First-principles data

Compound & Symmetry & System & Method & Remark & Result \\
\hline
La2Si2O7 & C2/m & electrons & HSE06 + SOC & - & absolute Seebeck coefficient S(T = 900 K) at doping level N = 1e+18 cm⁻³ -590 μV/K; absolute Seebeck coefficient S(T = 900 K) at doping level N = 1e+19 cm⁻³ -394 μV/K; absolute Seebeck coefficient S(T = 900 K) at doping level N = 1e+20 cm⁻³ -214 μV/K; absolute Seebeck coefficient S(T = 900 K) at doping level N = 1e+21 cm⁻³ -133 μV/K \\
strontium hexafluorosilicate & R-3m & holes in the valence band & r2SCAN + SOC & - & absolute Seebeck coefficient S(T = 900 K) at doping level N = 1e+18 cm⁻³ 783 μV/K; absolute Seebeck coefficient S(T = 900 K) at doping level N = 1e+19 cm⁻³ 584 μV/K; absolute Seebeck coefficient S(T = 900 K) at doping level N = 1e+20 cm⁻³ 387 μV/K; absolute Seebeck coefficient S(T = 900 K) at doping level N = 1e+21 cm⁻³ 195 μV/K \\
Ni2In-type calcium hydride & - & electron carriers & HSE06 + SOC & - & absolute Seebeck coefficient S(T = 900 K) at doping level N = 1e+18 cm⁻³ -664 μV/K; absolute Seebeck coefficient S(T = 900 K) at doping level N = 1e+19 cm⁻³ -466 μV/K; absolute Seebeck coefficient S(T = 900 K) at doping level N = 1e+20 cm⁻³ -272 μV/K; absolute Seebeck coefficient S(T = 900 K) at doping level N = 1e+21 cm⁻³ -106 μV/K \\
tetragonal inverse spinel magnesium orthostannate & - & electron carriers & r2SCAN + SOC & - & absolute Seebeck coefficient S(T = 900 K) at doping level N = 1e+18 cm⁻³ -502 μV/K; absolute Seebeck coefficient S(T = 900 K) at doping level N = 1e+19 cm⁻³ -306 μV/K; absolute Seebeck coefficient S(T = 900 K) at doping level N = 1e+20 cm⁻³ -132 μV/K \\
zinc disulfate & P-1 & holes in the valence band & HSE06 + SOC & The holes are so heavy that they may hop rather than move in bands, which the calculation assumes & absolute Seebeck coefficient S(T = 900 K) at doping level N = 1e+18 cm⁻³ 818 μV/K; absolute Seebeck coefficient S(T = 900 K) at doping level N = 1e+19 cm⁻³ 620 μV/K; absolute Seebeck coefficient S(T = 900 K) at doping level N = 1e+20 cm⁻³ 422 μV/K; absolute Seebeck coefficient S(T = 900 K) at doping level N = 1e+21 cm⁻³ 224 μV/K \\
Mg2AlSbO6 & R3 & electron carriers & HSE06 + SOC & - & absolute Seebeck coefficient S(T = 900 K) at doping level N = 1e+18 cm⁻³ -524 μV/K; absolute Seebeck coefficient S(T = 900 K) at doping level N = 1e+19 cm⁻³ -327 μV/K; absolute Seebeck coefficient S(T = 900 K) at doping level N = 1e+20 cm⁻³ -148 μV/K \\
Hf2ZrPd4Sb4 & I-42m & electron carriers & r2SCAN + SOC & The undoped crystal's own electrons and holes change the coefficient by 10 μV/K or more up to 10¹⁹ per cm³ at 900 K, and the second set's often at heavier doping and lower temperature too. Those values hang on the gap, and on giving electrons and holes the same relaxation time. HSE06 gives these bands a gap of 0.93 eV & absolute Seebeck coefficient S(T = 900 K) at doping level N = 1e+18 cm⁻³ -145 μV/K; absolute Seebeck coefficient S(T = 900 K) at doping level N = 1e+19 cm⁻³ -496 μV/K; absolute Seebeck coefficient S(T = 900 K) at doping level N = 1e+20 cm⁻³ -348 μV/K; absolute Seebeck coefficient S(T = 900 K) at doping level N = 1e+21 cm⁻³ -163 μV/K \\
Ba3Pt2ZrO9 & P63/mmc & holes in the valence band & HSE06 + SOC & - & absolute Seebeck coefficient S(T = 900 K) at doping level N = 1e+18 cm⁻³ 801 μV/K; absolute Seebeck coefficient S(T = 900 K) at doping level N = 1e+19 cm⁻³ 603 μV/K; absolute Seebeck coefficient S(T = 900 K) at doping level N = 1e+20 cm⁻³ 404 μV/K; absolute Seebeck coefficient S(T = 900 K) at doping level N = 1e+21 cm⁻³ 206 μV/K \\